Calculated properties

Q: What does PBEsol give for ScPdAs (F$\bar{4}$3m)?
A: The directional harmonic mean hole mass ⟨1/m$_h$*⟩⁻¹ is 0.212 m_0, the Hill-averaged shear modulus G$_H$ is 43.70 GPa, the E$_{Hill}$ is 117.0 GPa, the C$_{11}$ is 156.6 GPa and the C$_{12}$ is 102.6 GPa.